{"compound": "TaNb2PO10", "space_group": "P-4", "method": "PET-OMat-S+D3(BJ) (machine-learned potential)", "elastic constant C44 [GPa]": 37.04}
{"compound": "rhombohedral HgZn4Se3Te2", "space_group": "R3m", "method": "SevenNet-l3i5 (machine-learned potential)", "elastic constant C44 [GPa]": 15.49}
{"compound": "MnFePt3Ni3", "space_group": "P-4m2", "method": "MACE-MPA-0 (machine-learned potential)", "elastic constant C44 [GPa]": 114.5, "Poisson's ratio (Hill average)": 0.310, "longitudinal speed of sound in a polycrystal [km/s]": 4.956, "transverse speed of sound in a polycrystal [km/s]": 2.599, "elastic Debye temperature [K]": 364.9}
{"compound": "tetragonal InBN2", "space_group": "I-42d", "method": "PET-OMAD-S (machine-learned potential)", "elastic constant C44 [GPa]": 168.3, "Poisson's ratio (Hill average)": 0.270, "longitudinal speed of sound in a polycrystal [km/s]": 7.564, "transverse speed of sound in a polycrystal [km/s]": 4.247, "elastic Debye temperature [K]": 663.2}
{"compound": "trigonal SiSn", "space_group": "P-3m1", "method": "PET-MAD-S 1.6 (machine-learned potential)", "elastic constant C44 [GPa]": 24.08, "Poisson's ratio (Hill average)": 0.296, "Vickers hardness (empirical estimate) [GPa]": 3.898, "longitudinal speed of sound in a polycrystal [km/s]": 4.441, "transverse speed of sound in a polycrystal [km/s]": 2.390, "elastic Debye temperature [K]": 264.9}
{"compound": "trigonal InGa2P2As", "space_group": "P3m1", "method": "MACE-MPA-0 (machine-learned potential)", "elastic constant C44 [GPa]": 30.18}
{"compound": "tetragonal Ti4CN2", "space_group": "I4/mmm", "method": "SevenNet-0 (machine-learned potential)", "elastic constant C44 [GPa]": 130.0}
{"compound": "hexagonal Mn2NAs", "space_group": "P-6m2", "method": "SevenNet-l3i5 (machine-learned potential)", "elastic constant C44 [GPa]": 35.55, "Poisson's ratio (Hill average)": 0.446, "longitudinal speed of sound in a polycrystal [km/s]": 6.560, "transverse speed of sound in a polycrystal [km/s]": 2.055, "elastic Debye temperature [K]": 312.1}
{"compound": "trigonal CrTiWN3", "space_group": "P-3m1", "method": "PET-OMat-S (machine-learned potential)", "elastic constant C44 [GPa]": 93.43, "Poisson's ratio (Hill average)": 0.361, "longitudinal speed of sound in a polycrystal [km/s]": 6.536, "transverse speed of sound in a polycrystal [km/s]": 3.046, "elastic Debye temperature [K]": 481.3}
{"compound": "tetragonal NiAgCu2", "space_group": "P4/mmm", "method": "MACE-MPA-0 (machine-learned potential)", "elastic constant C44 [GPa]": 82.93, "Poisson's ratio (Hill average)": 0.335, "longitudinal speed of sound in a polycrystal [km/s]": 4.574, "transverse speed of sound in a polycrystal [km/s]": 2.281, "elastic Debye temperature [K]": 322.3}